{"formula": "L12 Al₃Sc", "xc": "DFT (r2SCAN)", "degree of current spin polarization (negative when minority-spin dominated) [%]": 0.00, "ω_p,min over all directions [eV]": 5.94, "maximum plasma frequency over all directions [eV]": 5.94, "ρλ figure of merit [10⁻¹⁶ Ω m²]": 13.2, "ρλ along the best axis [10⁻¹⁶ Ω m²]": 13.2, "(ρλ)_max (worst axis) [10⁻¹⁶ Ω m²]": 13.2}
{"formula": "Cs₄Ge₂Hg₃Se₁₂Zn₃", "sg": "No. 15", "xc": "DFT (r2SCAN)", "V/N [Å^3/atom]": 31}
{"formula": "AsGa₃S₃(022̄1) slab", "sg": "No. 160", "xc": "DFT (r2SCAN)", "remark": "may be polar", "surface energy σ [J/m2]": 0.6}
{"formula": "cubic NbO₃Sr(100) slab", "case": "another cut", "xc": "DFT (r2SCAN)", "vacuum work function [eV]": 2.5}
{"formula": "Cu2SnS4", "sg": "R-3m", "xc": "DFT (r2SCAN)", "calculated energy band gap [eV]": 0.0}
{"formula": "wurtzite AsB", "sg": "No. 186", "case": "carriers: holes", "xc": "PBEsol, with HSE06's band energies", "percentage of hole resistivity due to acoustic phonon scattering (rounded to the nearest 5%) [%]": 50, "m*_DOS,h (HSE06 bands) [mₑ]": 0.33}
{"formula": "AgAlSe2", "sg": "P212121", "xc": "r2SCAN+rVV10", "net spin moment [μB per atom]": 0.0}
{"formula": "InN", "sg": "No. 136", "xc": "DFT (r2SCAN)", "E_f [eV/atom]": -0.1, "observed": "InN (P63mc): formation enthalpy = -4.8 kcal/mol (298 K)"}
{"formula": "Bi₃LuSr₃", "sg": "No. 198", "case": "temperature: 600, bands: hse06, carriers: electrons, doping: 19", "xc": "perturbation theory (r2SCAN)", "high-frequency dielectric constant used as input to AMSET": 13.1}
{"formula": "LiNi₈O₉", "sg": "No. 148", "case": "double counting: following, bands: r2scan, kelvin: 600, wavelength: 5000", "xc": "r2SCAN+DMFT at 600 K with no U on the anions", "calculated paramagnetic-state gap in the dynamical mean-field theory calculation of optical properties [eV]": 0.0, "5000 nm optical reflectivity within DMFT [%]": 74, "α(5000 nm) from DMFT [per μm]": 15.0, "DMFT optical spectral weight below 0.5 eV relative to band theory [%]": 10, "share of incident solar energy absorbed by a flat surface in DMFT [%]": 81, "DMFT luminous transmittance of a 10 nm thick metallic film [%]": 85}
{"formula": "Cl₂S₄Sc₅", "sg": "No. 156", "xc": "linear response in r2SCAN", "electron-phonon mass enhancement parameter λ": 0.76}
{"formula": "Au₃Ta₂W", "sg": "No. 123", "xc": "DFT (r2SCAN)", "V/N [Å^3/atom]": 17}